Calculated properties

| Formula | Space group | Case | Theory | Remark | Surface energy [J/m²] |
|---|---|---|---|---|---|
| LaSbO₄ | I4₁/a, No. 88 | (001)-oriented surface, film 11.6 angstroms in thickness | OFR2 | doubtful: it includes the strain energy of another functional's geometry | 0.90 |
| MgZn₄S₄Se | Imm2, No. 44 | (100)-oriented surface, film 5.8 angstroms in thickness | DFT-r2SCAN | - | 0.58 |
| YTaN₂O | Pnma, No. 62 | (100)-oriented surface, film 5.7 angstroms in thickness | DFT-r2SCAN | - | 1.52 |
| TaNb₂VN₄ | P3m1, No. 156 | (112̄0)-oriented surface, film 4.3 angstroms in thickness | optPBE-vdW | doubtful: it includes the strain energy of another functional's geometry | 3.10 |
| BaEu₂NiO₅ | Immm, No. 71 | (100)-oriented surface, film 5.7 angstroms in thickness | DFT-PBEsol | - | 1.24 |
| CsCrSe₂ | R3̄m, No. 166 | (112̄0)-oriented surface, film 9.6 angstroms in thickness | DFT (LDA) | doubtful: it includes the strain energy of another functional's geometry | 0.52 |
| SrRh₂As₂ | I4/mmm, No. 139 | (101)-oriented surface, film 11.4 angstroms in thickness | DFT-PBEsol | - | 0.97 |
| Hf₂TiNbN₄ | R3m, No. 160 | (112̄0)-oriented surface, film 7.8 angstroms in thickness | DFT-HSE06 | doubtful: it includes the strain energy of another functional's geometry | 2.57 |
| CaAg₂Ga₂ | P4/nmm, No. 129 | (100)-oriented surface, film 4.3 angstroms in thickness | GAM | doubtful: it includes the strain energy of another functional's geometry | 0.54 |
| CaNiSi₃ | I4mm, No. 107 | (100)-oriented surface, film 6.1 angstroms in thickness | BEEF-vdW | doubtful: it includes the strain energy of another functional's geometry | 1.03 |
| Ni2Al5 | C2/c | (001) surface, 16.5 Å film | DFT (LDA) | doubtful: it includes the strain energy of another functional's geometry | 1.89 |
| Fe2Rh3Cu | P-3m1 | (10-10) surface, 7.2 Å film | DFT-HSE06 | doubtful: it includes the strain energy of another functional's geometry | 2.79 |
| Hf₅Fe₄Pd | P4/mmm, No. 123 | (101)-oriented surface, film 9.1 angstroms in thickness | DFT-r2SCAN | - | 2.74 |
| GdAl2Si2 | P-3m1 | (11-20) surface, 6.3 Å film | SevenNet-l3i5 (machine-learned potential) | - | 1.04 |
| Sc₂BiSbO₈ | Cmmm, No. 65 | (100)-oriented surface, film 10.0 angstroms in thickness | DFT (LDA) | doubtful: it includes the strain energy of another functional's geometry | 1.75 |
| BaPt2AsSb | P21/m | (010) surface, 4.6 Å film | MACE-MPA-0 (machine-learned potential) | - | 0.52 |
| GaPbIO₆ | P312, No. 149 | (112̄0)-oriented surface, film 7.8 angstroms in thickness | BLYP | doubtful: it includes the strain energy of another functional's geometry | 0.81 |
| WSb₂S | C2/m, No. 12 | (010)-oriented surface, film 6.4 angstroms in thickness | DFT (LDA) | doubtful: it includes the strain energy of another functional's geometry | 1.08 |
| SrAg₂Te₂ | P3̄m1, No. 164 | (112̄0)-oriented surface, film 13.9 angstroms in thickness | vdW-DF-C09 | doubtful: it includes the strain energy of another functional's geometry | 0.56 |
| Mg₂HfO₄ | C2/m, No. 12 | (100)-oriented surface, film 5.3 angstroms in thickness | DFT-r2SCAN | - | 0.84 |
| Zr₅MnSb₂ | I4/mcm, No. 140 | (101)-oriented surface, film 12.2 angstroms in thickness | SevenNet-0 (machine-learned potential) | - | 1.29 |
| RhPt2Sn4 | R-3m | (10-11) surface, 3.6 Å film | PET-OMAD-S (machine-learned potential) | - | 0.86 |
| Ag₄CuS₂ | R3̄m, No. 166 | (0001)-oriented surface, film 14.2 angstroms in thickness | DFT-PBEsol | - | 0.19 |
| Ti₂In | P6₃/mmc, No. 194 | (112̄0)-oriented surface, film 7.0 angstroms in thickness | DFT-PBEsol | - | 1.74 |